Compound	Space group	Case	Method	Remark	Principal ²⁹Si hyperfine value (smallest in size) [MHz]	Principal ²⁹Si hyperfine value (middle in size) [MHz]	Principal ²⁹Si hyperfine value (largest in size) [MHz]
diamond cubic silicon	Fd3̄m, no. 227	complex formed by substitutional Zn and an interstitial F atom, charge 0, spin 1/2, about Cs symmetry, nucleus: Si with 4 Si at 2.35 to 2.36 Å, 5.77 Å from the atom with the most spin	HSE06	the isotropic part lacks core polarization	-8.03	-8.58	-14.7
4H-silicon carbide	-	interstitial H atom, 4H polytype, charge 0, spin 1/2, about C3v symmetry, nucleus: Si with 4 C at 1.88 to 1.89 Å, 3.95 Å from the atom with the most spin, mean of 3 alike	HSE06	this charge is never the stable one; the isotropic part lacks core polarization	-25.8	-26.0	-36.2
alpha-quartz silicon dioxide	P3₂21, no. 154	interstitial Pt atom, charge +1, spin 1/2, about C2 symmetry, nucleus: Si with 4 O at 1.59 to 1.68 Å, 2.92 Å from the atom with the most spin, mean of 2 alike	HSE06	the isotropic part lacks core polarization	0.34	1.53	1.88
IGZO	P2/m, no. 10	complex formed by substitutional Si on the Ga site and a missing In atom, Ga and Zn ordered in rows, charge -1, spin 1/2, on the In site with 6 O at a mean 2.19 Å, about C1 symmetry, nucleus: Si with 4 O at 1.62 to 1.68 Å, part of the defect, 3.82 Å from the atom with the most spin	HSE06	the isotropic part lacks core polarization	-0.35	0.45	0.50
beta-silicon nitride	-	substitutional Mg on the Si site, charge -1, spin 1/2, about Cs symmetry, nucleus: Si with 4 N at 1.72 to 1.74 Å, 1.74 Å from the atom with the most spin, mean of 2 alike	HSE06	the isotropic part lacks core polarization	28.1	28.3	29.2